First-principles data

PBE0-D3(BJ)/SMD//B3LYP-D4 with no outer waters predicts that the aqueous conversion of [TeO2(OH)]⁻ (trigonal pyramidal, singlet) to [Te(OH)5]⁻ (square pyramidal, singlet) (balanced by liquid water) (remark: not checked against measurements) has a standard Gibbs energy change at 25 °C of 40.7 kJ/mol.
LC-ωPBE-D3(BJ)/SMD//B3LYP-D4 with no outer waters predicts that the aqueous conversion of [VO2(C3H2O4)(H2O)]⁻ (distorted trigonal bipyramidal, singlet, ligand bound by 2 carboxyl O) to [VO2(C3H2O4)(H2O)2]⁻ (octahedral, singlet, ligand bound by 2 carboxyl O) (balanced by liquid water; ligand, in any protonation state: malonate) (remark: not checked against measurements) has a standard Gibbs energy change at 25 °C of 21.9 kJ/mol.
ωB97M-V/SMD//B3LYP-D4 with no outer waters gives the aqueous conversion of [WO(C6H4O2)(OH)2(H2O)] (distorted octahedral, singlet, ligand bound by 2 phenolic O) to [WO(C6H4O2)(OH)2] (square pyramidal, singlet, ligand bound by 2 phenolic O) (balanced by liquid water; ligand, in any protonation state: catecholate) (remark: not checked against measurements) a standard Gibbs energy change at 25 °C of 15.1 kJ/mol.
r2SCAN-D4/SMD//B3LYP-D4 with no outer waters gives the aqueous conversion of [Hg(C2O4)(H2O)3] (distorted square pyramidal, singlet, ligand bound by 2 carboxyl O) to [Hg(C2HO4)(OH)(H2O)] (T-shaped, singlet, ligand bound by 1 carboxyl O, protonated at carboxyl O) (balanced by liquid water; ligand, in any protonation state: oxalate) (remark: not checked against measurements) a standard Gibbs energy change at 25 °C of -7.5 kJ/mol.
ωB97M-V/SMD//B3LYP-D4 with no outer waters gives the aqueous conversion of [Cu(CN)(H2O)4]⁺ (square pyramidal, doublet, ligand bound by 1 C) to [Cu(CN)(H2O)5]⁺ (octahedral, doublet, ligand bound by 1 C) (balanced by liquid water; ligand, in any protonation state: cyanide) (remark: not checked against measurements) a standard Gibbs energy change at 25 °C of 1.7 kJ/mol.
LC-ωPBE-D3(BJ)/SMD//B3LYP-D4 with no outer waters gives the aqueous conversion of [Co(NO3)(H2O)5]²⁺ (octahedral, singlet, ligand bound by 1 O) to [Co(NO3)(H2O)5]²⁺ (pentagonal bipyramidal, quintet, ligand bound by 2 O) (ligand, in any protonation state: nitrate) (remark: not checked against measurements) a standard Gibbs energy change at 25 °C of 45.4 kJ/mol.
PBE0-D3(BJ)/SMD//B3LYP-D4 with no outer waters gives the aqueous conversion of [Pb(NO3)2(H2O)2] (roughly pentagonal pyramidal, singlet, ligand bound by 4 O) to [Pb(NO3)2(H2O)] (square pyramidal, singlet, ligand bound by 4 O) (balanced by liquid water; ligand, in any protonation state: nitrate) (remark: not checked against measurements; a structure keeps a stray imaginary mode) a standard Gibbs energy change at 25 °C of -0.8 kJ/mol.
LC-ωPBE-D3(BJ)/SMD//B3LYP-D4 with no outer waters predicts that the aqueous conversion of [PbCl2(H2O)] (trigonal pyramidal, singlet) to [PbCl2(H2O)2] (seesaw, singlet) (water in the balanced reaction taken as liquid) (remark: not checked against measurements) has a standard Gibbs energy change at 25 °C of 3.8 kJ/mol.
ωB97M-V/SMD//B3LYP-D4 with 12 explicit outer waters and a learned potential's vibrations predicts that the aqueous conversion of [In(HO2)3(H2O)3] (octahedral, singlet, ligand bound by 3 O, protonated at O ×3) to [In(HO2)3(H2O)4] (pentagonal bipyramidal, singlet, ligand bound by 3 O, protonated at O ×3) (balanced by liquid water; ligand, in any protonation state: peroxide) (remark: not checked against measurements; unsure by about 10 kJ/mol) has a standard Gibbs energy change at 25 °C of 9.0 kJ/mol.
PBE0-D3(BJ)/SMD//B3LYP-D4 with no outer waters gives the aqueous conversion of [Ti(C4H3O5)(OH)(H2O)2] (distorted octahedral, singlet, ligand bound by 1 alcohol O and 2 carboxyl O) to [Ti(C4H4O5)(OH)2(H2O)] (trigonal bipyramidal, singlet, ligand bound by 1 alcohol O and 1 carboxyl O, protonated at carboxyl O) (balanced by liquid water; ligand, in any protonation state: L-malate) (remark: not checked against measurements) a standard Gibbs energy change at 25 °C of 9.7 kJ/mol.
PBE0-D3(BJ)/SMD//B3LYP-D4 with no outer waters gives the aqueous conversion of [Zn(C10H12N2O8)]²⁻ (distorted octahedral, singlet, ligand bound by 2 amine N and 4 carboxyl O) to [Zn(C10H12N2O8)(H2O)]²⁻ (octahedral, singlet, ligand bound by 2 amine N and 3 carboxyl O) (balanced by liquid water; ligand, in any protonation state: ethylenediaminetetraacetate) (remark: not checked against measurements) a standard Gibbs energy change at 25 °C of 14.4 kJ/mol.
ωB97M-V/SMD//B3LYP-D4 with no outer waters predicts that the aqueous conversion of [Ni(C6H15NO3)(H2O)2]²⁺ (octahedral, triplet, ligand bound by 3 alcohol OH and 1 amine N, protonated at coordinated alcohol O ×3) to [Ni(C6H15NO3)(H2O)3]²⁺ (octahedral, triplet, ligand bound by 2 alcohol OH and 1 amine N, protonated at alcohol O and coordinated alcohol O ×2) (balanced by liquid water; ligand, in any protonation state: triethanolamine) (remark: not checked against measurements) has a standard Gibbs energy change at 25 °C of 9.7 kJ/mol.
PBE0-D3(BJ)/SMD//B3LYP-D4 with no outer waters predicts that the aqueous conversion of [Cu(NCS)(H2O)5]⁺ (octahedral, doublet, ligand bound by 1 N) to [Cu(NCS)(H2O)4]⁺ (square pyramidal, doublet, ligand bound by 1 N) (balanced by liquid water; ligand, in any protonation state: thiocyanate) (remark: not checked against measurements) has a standard Gibbs energy change at 25 °C of 1.1 kJ/mol.
PBE0-D3(BJ)/SMD//B3LYP-D4 with no outer waters gives the aqueous conversion of [Zr(NO3)(OH)(H2O)5]²⁺ (dodecahedral, singlet, ligand bound by 2 O) to [Zr(NO3)(OH)(H2O)4]²⁺ (pentagonal bipyramidal, singlet, ligand bound by 2 O) (balanced by liquid water; ligand, in any protonation state: nitrate) (remark: not checked against measurements) a standard Gibbs energy change at 25 °C of -3.5 kJ/mol.
LC-ωPBE-D3(BJ)/SMD//B3LYP-D4 with no outer waters predicts that the aqueous conversion of [Zn(C2H3O3)(H2O)4]⁺ (octahedral, singlet, ligand bound by 1 alcohol OH and 1 carboxyl O, protonated at coordinated alcohol O) to [Zn(C2H3O3)(H2O)3]⁺ (trigonal bipyramidal, singlet, ligand bound by 1 alcohol OH and 1 carboxyl O, protonated at coordinated alcohol O) (balanced by liquid water; ligand, in any protonation state: glycolate) (remark: not checked against measurements) has a standard Gibbs energy change at 25 °C of 0.2 kJ/mol.
ωB97M-V/SMD//B3LYP-D4 with 12 explicit outer waters and a learned potential's vibrations gives the aqueous conversion of [CoF(OH)(H2O)4] (octahedral, quartet) to [CoF(OH)(H2O)2] (tetrahedral, quartet) (balanced by liquid water) (remark: not checked against measurements; unsure by about 10 kJ/mol) a standard Gibbs energy change at 25 °C of 34.0 kJ/mol.